{"compound": "InGaP2", "space_group": "P-4m2", "method": "MS2", "calculated minimum direct band gap [eV]": 1.462, "observed": "Ga0.5In0.5P (alloy, F-43m): band gap 1.98 eV"}